Computed values

the reaction CH2CHCH2* → CH2CCH2* + H* on Cu(111) was studied in harmonic transition-state theory on r²SCAN+rVV10//rev-vdW-DF2 (remark: the same calculation in rev-vdW-DF2 missed its lab check on barriers), where its log10 of the forward rate constant in s⁻¹ (200 °C) equals -1.3, its log10 of the forward rate constant in s⁻¹ (300 °C) equals 1.2, its log10 of the forward rate constant in s⁻¹ (400 °C) equals 3.0 and its log10 of the backward rate constant in s⁻¹ (300 °C, per site at unit coverages) equals 7.6.
the reaction Al(EtCp)* → Al* + (EtCp)* on Al/Ir-terminated IrAl(110) was studied in harmonic transition-state theory on RPBE//rev-vdW-DF2 (remark: the saddle has no imaginary mode on a rigid slab), where its log10 of the forward rate constant in s⁻¹ (200 °C) equals -6.0, its log10 of the forward rate constant in s⁻¹ (300 °C) equals -2.8, its log10 of the forward rate constant in s⁻¹ (400 °C) equals -0.6, its log10 of the backward rate constant in s⁻¹ (300 °C, per site at unit coverages) equals 7.8 and its log10 of the reaction probability per collision from the gas (300 °C) equals 0.0.
Within harmonic transition-state theory on r²SCAN+rVV10//rev-vdW-DF2, CH$_2$OH* → HCHO* + H* on Ru(10$\bar{1}$1) (remark: the same calculation in rev-vdW-DF2 missed its lab check on barriers) is found to have a log10 of the forward rate constant in s⁻¹ (200 °C) of 8.0, a log10 of the forward rate constant in s⁻¹ (300 °C) of 8.9, a log10 of the forward rate constant in s⁻¹ (400 °C) of 9.6 and a log10 of the backward rate constant in s⁻¹ (300 °C, per site at unit coverages) of -0.2.
the Cl ligand transfer (C5H5)TiCl3(a) + AlCl₃(a) → (C5H5)TiCl2(a) + AlCl₄(a) on the (110) face of Al₃Ti terminated by aluminum was studied in harmonic transition-state theory on rev-vdW-DF2 (remark: this method missed its lab check on barriers; a lower path, on which other bonds change too, may exist), where its log10 of the forward rate constant in s⁻¹ (200 °C, per site at unit coverages) equals 6.1, its log10 of the forward rate constant in s⁻¹ (300 °C, per site at unit coverages) equals 7.0, its log10 of the forward rate constant in s⁻¹ (400 °C, per site at unit coverages) equals 7.7 and its log10 of the backward rate constant in s⁻¹ (300 °C, per site at unit coverages) equals 3.5.
Within harmonic transition-state theory on optB88-vdW//rev-vdW-DF2, the elementary step SiH$_3$SiHSiH$_3$* → SiH$_3$SiH* + SiH$_3$* on Si-terminated PtSi(011) (b < a < c setting) (remark: the same calculation in rev-vdW-DF2 missed its lab check on barriers; an earlier saddle may be higher) is found to have a log10 of the forward rate constant in s⁻¹ (200 °C) of 4.0, a log10 of the forward rate constant in s⁻¹ (300 °C) of 5.4, a log10 of the forward rate constant in s⁻¹ (400 °C) of 6.4 and a log10 of the backward rate constant in s⁻¹ (300 °C, per site at unit coverages) of 2.4.
the reaction Ti(CH3)Cl3* → Ti(CH2)Cl3* + H* on Si-terminated C54-TiSi2(111) was studied in harmonic transition-state theory on rev-vdW-DF2 (remark: this method missed its lab check on barriers), where its log10 of the forward rate constant in s⁻¹ (200 °C) equals 3.8, its log10 of the forward rate constant in s⁻¹ (300 °C) equals 5.4, its log10 of the forward rate constant in s⁻¹ (400 °C) equals 6.5, its log10 of the backward rate constant in s⁻¹ (300 °C, per site at unit coverages) equals 5.6 and its log10 of the reaction probability per collision from the gas (300 °C) equals -3.5.
the dissociation of adsorbed CHNH$_2$ into adsorbed CNH$_2$ and H on the Hf/N-terminated HfN(100) surface was studied in harmonic transition-state theory on RPBE//rev-vdW-DF2 (remark: the program warned about an electronic state), where its log10 of the forward rate constant in s⁻¹ (200 °C) equals -0.4, its log10 of the forward rate constant in s⁻¹ (300 °C) equals 1.9, its log10 of the forward rate constant in s⁻¹ (400 °C) equals 3.6 and its log10 of the backward rate constant in s⁻¹ (300 °C, per site at unit coverages) equals 5.0.
the reaction NH* + O* → OH* + N* on Al-terminated θ-CuAl2(001) was studied in harmonic transition-state theory on rev-vdW-DF2 (remark: this method missed its lab check on barriers), where its log10 of the forward rate constant in s⁻¹ (200 °C, per site at unit coverages) equals -6.4, its log10 of the forward rate constant in s⁻¹ (300 °C, per site at unit coverages) equals -3.0, its log10 of the forward rate constant in s⁻¹ (400 °C, per site at unit coverages) equals -0.7 and its log10 of the backward rate constant in s⁻¹ (300 °C, per site at unit coverages) equals 8.0.
Within harmonic transition-state theory on r²SCAN+rVV10//rev-vdW-DF2, RuH$_2$(PF$_3$)$_2$(a) → RuH$_2$(PF$_3$)(a) + PF$_3$(a) on the (110) face of CsCl-prototype RuSi terminated by both Ru and Si (remark: the same calculation in rev-vdW-DF2 missed its lab check on barriers; the barrier may be too low, as DFT didn't follow the whole path) is found to have a log10 of the forward rate constant in s⁻¹ (200 °C) of 0.8, a log10 of the forward rate constant in s⁻¹ (300 °C) of 2.8, a log10 of the forward rate constant in s⁻¹ (400 °C) of 4.2 and a log10 of the backward rate constant in s⁻¹ (300 °C, per site at unit coverages) of 3.1.
Within harmonic transition-state theory on RPBE//rev-vdW-DF2, the reaction Ni(cyclo[C(CHCH3)CHCHCHCH])* → Ni* + cyclo[C(CHCH3)CHCHCHCH]* on Al/Ni-terminated NiAl(110) precovered with 2.1 I per nm² (supercell area of 0.94 nm²) (remark: only an estimate, as no saddle converged) is found to have a log10 of the forward rate constant in s⁻¹ (200 °C) of -8.9, a log10 of the forward rate constant in s⁻¹ (300 °C) of -5.1, a log10 of the forward rate constant in s⁻¹ (400 °C) of -2.5 and a log10 of the backward rate constant in s⁻¹ (300 °C, per site at unit coverages) of 3.7.
Nb(CH$_2$)(CH$_3$)* → Nb(CH$_3$)* + CH$_2$* on Si-terminated NbSi$_2$(10$\bar{1}$2) was studied in harmonic transition-state theory on RPBE//rev-vdW-DF2, where its log10 of the forward rate constant in s⁻¹ (200 °C) equals 4.4, its log10 of the forward rate constant in s⁻¹ (300 °C) equals 5.9, its log10 of the forward rate constant in s⁻¹ (400 °C) equals 6.9 and its log10 of the backward rate constant in s⁻¹ (300 °C, per site at unit coverages) equals 5.0.
MoO(OH)Cl$_2$* → MoOCl$_2$* + OH* on Mo(110) was studied in harmonic transition-state theory on rev-vdW-DF2 (remark: this method missed its lab check on barriers; the saddle has no imaginary mode on a rigid slab; further bonds break past the saddle), where its log10 of the forward rate constant in s⁻¹ (200 °C) equals 8.1, its log10 of the forward rate constant in s⁻¹ (300 °C) equals 9.0, its log10 of the forward rate constant in s⁻¹ (400 °C) equals 9.6 and its log10 of the backward rate constant in s⁻¹ (300 °C, per site at unit coverages) equals 6.5.
the reaction SiF2N(CH3)2* → N(CH3)2* + SiF2* on Si-terminated NiSi2(111) was studied in harmonic transition-state theory on r²SCAN+rVV10//rev-vdW-DF2 (remark: the same calculation in rev-vdW-DF2 missed its lab check on barriers), where its log10 of the forward rate constant in s⁻¹ (200 °C) equals 6.8, its log10 of the forward rate constant in s⁻¹ (300 °C) equals 7.9, its log10 of the forward rate constant in s⁻¹ (400 °C) equals 8.7 and its log10 of the backward rate constant in s⁻¹ (300 °C, per site at unit coverages) equals 10.0.
the reaction AlH* → Al* + H* on Al-terminated γ-TiAl(110) was studied in harmonic transition-state theory on r²SCAN+rVV10//rev-vdW-DF2 (remark: the same calculation in rev-vdW-DF2 missed its lab check on barriers; the slab's lower magnetic state isn't used), where its log10 of the forward rate constant in s⁻¹ (200 °C) equals 1.7, its log10 of the forward rate constant in s⁻¹ (300 °C) equals 3.6, its log10 of the forward rate constant in s⁻¹ (400 °C) equals 5.0 and its log10 of the backward rate constant in s⁻¹ (300 °C, per site at unit coverages) equals 5.6.
the reaction Rh(acac)(cod)* + O* → Rh(cod)* + CH3C(O)2CHC(CH3)O* on Rh(111) (acac: acetylacetonate, cod: 1,5-cyclooctadiene) was studied in harmonic transition-state theory on r²SCAN+rVV10//rev-vdW-DF2 (remark: the same calculation in rev-vdW-DF2 missed its lab check on barriers; the saddle is only one stage's, and another may be higher; DFT didn't follow the whole path; the slab's lower magnetic state isn't used), where its log10 of the forward rate constant in s⁻¹ (200 °C, per site at unit coverages) equals -1.8, its log10 of the forward rate constant in s⁻¹ (300 °C, per site at unit coverages) equals 0.8, its log10 of the forward rate constant in s⁻¹ (400 °C, per site at unit coverages) equals 2.6 and its log10 of the backward rate constant in s⁻¹ (300 °C, per site at unit coverages) equals 9.0.
CH$_3$CHCH_ads → CH$_3$CCH_ads + H_ads on silicon-terminated TaSi$_2$(10$\bar{1}$2) was studied in harmonic transition-state theory on optB88-vdW//rev-vdW-DF2 (remark: the same calculation in rev-vdW-DF2 missed its lab check on barriers), where its log10 of the forward rate constant in s⁻¹ (200 °C) equals 5.9, its log10 of the forward rate constant in s⁻¹ (300 °C) equals 7.0, its log10 of the forward rate constant in s⁻¹ (400 °C) equals 7.8 and its log10 of the backward rate constant in s⁻¹ (300 °C, per site at unit coverages) equals 6.3.
Within harmonic transition-state theory on optB88-vdW//rev-vdW-DF2, the reaction SiF$_2$CH$_3$(a) → SiFCH$_3$(a) + F(a) on IrSi(011), Si termination, b < a < c axis convention (remark: the same calculation in rev-vdW-DF2 missed its lab check on barriers) is found to have a log10 of the forward rate constant in s⁻¹ (200 °C) of 11.7, a log10 of the forward rate constant in s⁻¹ (300 °C) of 11.8, a log10 of the forward rate constant in s⁻¹ (400 °C) of 11.9 and a log10 of the backward rate constant in s⁻¹ (300 °C, per site at unit coverages) of 7.1.
the reaction cyclo[C(CH2CH3)(Si)CHCHCHCH]* → (EtCp)* + Si* on Si-terminated CoSi2(111) was studied in harmonic transition-state theory on RPBE//rev-vdW-DF2, where its log10 of the forward rate constant in s⁻¹ (200 °C) equals 2.7, its log10 of the forward rate constant in s⁻¹ (300 °C) equals 4.4, its log10 of the forward rate constant in s⁻¹ (400 °C) equals 5.7 and its log10 of the backward rate constant in s⁻¹ (300 °C, per site at unit coverages) equals 8.6.
the reaction Ti(CH3CH(CH3)O)4(NH3)* → Ti(CH3CH(CH3)O)3(NH3)* + CH3CH(CH3)O* on N/Ti-terminated TiN(100) was studied in harmonic transition-state theory on RPBE//rev-vdW-DF2, where its log10 of the forward rate constant in s⁻¹ (200 °C) equals 3.3, its log10 of the forward rate constant in s⁻¹ (300 °C) equals 4.9 and its log10 of the forward rate constant in s⁻¹ (400 °C) equals 6.1.
SiO* → O* + Si* on Al-terminated Al$_3$Ta(110) was studied in harmonic transition-state theory on optB88-vdW//rev-vdW-DF2 (remark: the same calculation in rev-vdW-DF2 missed its lab check on barriers), where its log10 of the forward rate constant in s⁻¹ (200 °C) equals 12.1, its log10 of the forward rate constant in s⁻¹ (300 °C) equals 12.2, its log10 of the forward rate constant in s⁻¹ (400 °C) equals 12.3, its log10 of the backward rate constant in s⁻¹ (300 °C, per site at unit coverages) equals 9.2 and its log10 of the reaction probability per collision from the gas (300 °C) equals 0.0.
Within harmonic transition-state theory on rev-vdW-DF2, N(CH$_3$)$_2$* + SiH$_2$* formation from SiH$_2$N(CH$_3$)$_2$* on the (210) plane of HfSi with a terminating Si layer (unit cell edges b < c < a) (remark: this method missed its lab check on barriers) is found to have a log10 of the forward rate constant in s⁻¹ (200 °C) of 5.2, a log10 of the forward rate constant in s⁻¹ (300 °C) of 6.7, a log10 of the forward rate constant in s⁻¹ (400 °C) of 7.8 and a log10 of the backward rate constant in s⁻¹ (300 °C, per site at unit coverages) of 8.4.
the reaction CH2OH* → CH2* + OH* on Ir(211) was studied in harmonic transition-state theory on r²SCAN+rVV10//rev-vdW-DF2 (remark: the same calculation in rev-vdW-DF2 missed its lab check on barriers), where its log10 of the forward rate constant in s⁻¹ (200 °C) equals 8.2, its log10 of the forward rate constant in s⁻¹ (300 °C) equals 9.2, its log10 of the forward rate constant in s⁻¹ (400 °C) equals 9.8 and its log10 of the backward rate constant in s⁻¹ (300 °C, per site at unit coverages) equals 0.0.
Within harmonic transition-state theory on RPBE//rev-vdW-DF2, the surface dissociation step CO(ad) → C(ad) + O(ad) on CoAl(110), Al/Co termination is found to have a log10 of the forward rate constant in s⁻¹ (200 °C) of -12.3, a log10 of the forward rate constant in s⁻¹ (300 °C) of -8.1, a log10 of the forward rate constant in s⁻¹ (400 °C) of -5.1, a log10 of the backward rate constant in s⁻¹ (300 °C, per site at unit coverages) of 0.4 and a log10 of the reaction probability per collision from the gas (300 °C) of -7.8.
H scission step SiHOC(CH$_3$)(CHC(CH$_3$)(O))* → SiOC(CH$_3$)(CHC(CH$_3$)(O))* + H* on the (0001) facet of Co was studied in harmonic transition-state theory on optB88-vdW//rev-vdW-DF2 (remark: the same calculation in rev-vdW-DF2 missed its lab check on barriers), where its log10 of the forward rate constant in s⁻¹ (200 °C) equals 7.1, its log10 of the forward rate constant in s⁻¹ (300 °C) equals 8.2, its log10 of the forward rate constant in s⁻¹ (400 °C) equals 8.9 and its log10 of the backward rate constant in s⁻¹ (300 °C, per site at unit coverages) equals 7.8.
Within harmonic transition-state theory on optB88-vdW//rev-vdW-DF2, HCOO* → CO$_2$* + H* on W(110) (remark: the same calculation in rev-vdW-DF2 missed its lab check on barriers) is found to have a log10 of the forward rate constant in s⁻¹ (200 °C) of 7.4, a log10 of the forward rate constant in s⁻¹ (300 °C) of 8.5, a log10 of the forward rate constant in s⁻¹ (400 °C) of 9.3 and a log10 of the backward rate constant in s⁻¹ (300 °C, per site at unit coverages) of 6.2.
the surface reaction AlH(CH₃)₂F* + RuF₄* ⟶ Al(CH₃)₂F* + RuHF₄* on the Al-terminated RuAl(100) slab was studied in harmonic transition-state theory on r²SCAN+rVV10//rev-vdW-DF2 (remark: the same calculation in rev-vdW-DF2 missed its lab check on barriers; the barrier may be too low, as DFT didn't follow the whole path; a much lower path may exist), where its log10 of the forward rate constant in s⁻¹ (200 °C, per site at unit coverages) equals -3.7, its log10 of the forward rate constant in s⁻¹ (300 °C, per site at unit coverages) equals -0.7, its log10 of the forward rate constant in s⁻¹ (400 °C, per site at unit coverages) equals 1.3 and its log10 of the backward rate constant in s⁻¹ (300 °C, per site at unit coverages) equals 4.8.
CH$_3$CH$_2$CH* dissociation to CH$_3$CH$_2$C* and H* on NiSi(010) with mixed Ni/Si termination (indexed with b < a < c) was studied in harmonic transition-state theory on optB88-vdW//rev-vdW-DF2 (remark: the same calculation in rev-vdW-DF2 missed its lab check on barriers), where its log10 of the forward rate constant in s⁻¹ (200 °C) equals 4.6, its log10 of the forward rate constant in s⁻¹ (300 °C) equals 6.1, its log10 of the forward rate constant in s⁻¹ (400 °C) equals 7.1 and its log10 of the backward rate constant in s⁻¹ (300 °C, per site at unit coverages) equals 7.3.
the surface dissociation step SiHCH₂CHCH₂* + * → SiCH₂CHCH₂* + H* on Co/Si-terminated CoSi(100) was studied in harmonic transition-state theory on r²SCAN+rVV10//rev-vdW-DF2 (remark: the same calculation in rev-vdW-DF2 missed its lab check on barriers; the slab's lower magnetic state isn't used), where its log10 of the forward rate constant in s⁻¹ (200 °C) equals 9.9, its log10 of the forward rate constant in s⁻¹ (300 °C) equals 10.5, its log10 of the forward rate constant in s⁻¹ (400 °C) equals 11.0 and its log10 of the backward rate constant in s⁻¹ (300 °C, per site at unit coverages) equals 13.1.
the dissociation of CH$_3$CHCH$_2$* into CH$_3$CCH$_2$* and H* on N-terminated ε-TaN(10$\bar{1}$1) was studied in harmonic transition-state theory on optB88-vdW//rev-vdW-DF2 (remark: the same calculation in rev-vdW-DF2 missed its lab check on barriers), where its log10 of the forward rate constant in s⁻¹ (200 °C) equals 6.2, its log10 of the forward rate constant in s⁻¹ (300 °C) equals 7.5, its log10 of the forward rate constant in s⁻¹ (400 °C) equals 8.4, its log10 of the backward rate constant in s⁻¹ (300 °C, per site at unit coverages) equals 1.8 and its log10 of the reaction probability per collision from the gas (300 °C) equals 0.0.
the RhAl(110) surface reaction AlH(N(CH$_3$)$_2$) → Al(N(CH$_3$)$_2$) + H (Al/Rh termination, all species adsorbed) was studied in harmonic transition-state theory on RPBE//rev-vdW-DF2, where its log10 of the forward rate constant in s⁻¹ (200 °C) equals 13.0, its log10 of the forward rate constant in s⁻¹ (300 °C) equals 13.0, its log10 of the forward rate constant in s⁻¹ (400 °C) equals 13.1 and its log10 of the backward rate constant in s⁻¹ (300 °C, per site at unit coverages) equals 12.3.
the reaction SiCH2CHCH2* → CH2CHCH2* + Si* on Si-terminated MnP-type RhSi(011) (axes b < a < c) was studied in harmonic transition-state theory on optB88-vdW//rev-vdW-DF2 (remark: the same calculation in rev-vdW-DF2 missed its lab check on barriers; no saddle was found on the path), where its log10 of the forward rate constant in s⁻¹ (200 °C) equals 11.2, its log10 of the forward rate constant in s⁻¹ (300 °C) equals 11.7, its log10 of the forward rate constant in s⁻¹ (400 °C) equals 12.1 and its log10 of the backward rate constant in s⁻¹ (300 °C, per site at unit coverages) equals 11.2.
Within harmonic transition-state theory on r²SCAN+rVV10//rev-vdW-DF2, the reaction Si2H6* → SiH3SiH2* + H* on Si-terminated tetragonal WSi2(112) (remark: the same calculation in rev-vdW-DF2 missed its lab check on barriers) is found to have a log10 of the forward rate constant in s⁻¹ (200 °C) of 9.5, a log10 of the forward rate constant in s⁻¹ (300 °C) of 9.9, a log10 of the forward rate constant in s⁻¹ (400 °C) of 10.2, a log10 of the backward rate constant in s⁻¹ (300 °C, per site at unit coverages) of -1.9 and a log10 of the reaction probability per collision from the gas (300 °C) of -2.2.